interstitial H near the interface of pseudomorphic Al0.5Ga0.5N on GaN(0001), 0.1 Å into the Al0.5Ga0.5N from interface 2, the N face, (000-1), of GaN against Al0.5Ga0.5N, bonded to 1 Ga + 1 N at charge +1, bonded to 2 Al + 1 Ga at charge -1
functional: r2SCAN
remark: one site in one model; the same calculation in HSE06 missed its lab check
thermodynamic charge transition level ε(+1/-1) referenced to the GaN valence band maximum: 2.10 eV

interstitial O near the Al$_2$O$_3$/GaN(0001) interface, 3.8 Å deep in amorphous Al$_2$O$_3$, from the Ga-face GaN(0001) interface (no. 1), bonded to 2 Al and 1 O (charge 0) or to 3 Al (charge -2)
functional: r2SCAN
remark: one site in one model; a metastable level in HSE06; the same calculation in HSE06 missed its lab check
thermodynamic charge transition level ε(0/-1) referenced to the GaN valence band maximum: 0.57 eV
thermodynamic charge transition level ε(-1/-2) referenced to the GaN valence band maximum: 0.31 eV

Ga dangling bond (backed by three N) with added SH near the interface of Al2SiO5 on GaN(0001), 0.8 Å from the Al$_2$SiO$_5$/Ga-face GaN(0001) interface (interface 1), on the GaN side
functional: r2SCAN
remark: one site in one model; a metastable level in HSE06; a lower structure may be missing; the passivant also bonds to other atoms; a nearby site is lower; a lower state of another sort isn't counted; its depth differs with its charge; the same calculation in HSE06 missed its lab check
thermodynamic charge transition level ε(+1/0) referenced to the GaN valence band maximum: 0.24 eV

fluorine on the nitrogen site near the interface of SiO$_2$ on polar-face GaN, 3.2 Å from the SiO$_2$/Ga-face GaN(0001) interface (interface 1), on the GaN side
functional: TASK
remark: one site in one model; the same calculation in HSE06 missed its lab check
thermodynamic charge transition level ε(+2/0) referenced to the GaN valence band maximum: 2.22 eV

interstitial O near the HfO$_2$/GaN(0001) interface, 3.5 Å deep in amorphous HfO$_2$, from the Ga-face GaN(0001) interface (no. 1), bonded to 3 Hf and 1 O (charge 0) or to 4 Hf (charge -2)
functional: TASK
remark: one site in one model; a metastable level in HSE06; includes a wider rearrangement of the stack; not converged with the cell's size; the same calculation in HSE06 missed its lab check
thermodynamic charge transition level ε(0/-1) referenced to the GaN valence band maximum: 0.48 eV
thermodynamic charge transition level ε(-1/-2) referenced to the GaN valence band maximum: 0.06 eV

Ga vacancy decorated with H near the interface of a pseudomorphic Al$_{0.25}$Ga$_{0.75}$N layer on GaN(0001), 4.2 Å into the Al0.25Ga0.75N from interface 1, the Ga face, (0001), of GaN against Al0.25Ga0.75N
functional: r2SCAN
remark: one site in one model; the same calculation in HSE06 missed its lab check
thermodynamic charge transition level ε(0/-1) referenced to the GaN valence band maximum: 0.82 eV
thermodynamic charge transition level ε(-1/-2) referenced to the GaN valence band maximum: 1.21 eV

N vacancy near the interface of Si$_3$N$_4$ deposited on the polar faces of GaN, 1.4-Å depth in GaN relative to interface 1, (0001) (Ga-polar) GaN face adjoining Si$_3$N$_4$, bonded to 4 Ga atoms
functional: HISS
remark: one site in one model; a lower state of another sort isn't counted; the same calculation in HSE06 missed its lab check
thermodynamic charge transition level ε(0/-1) referenced to the GaN valence band maximum: 3.72 eV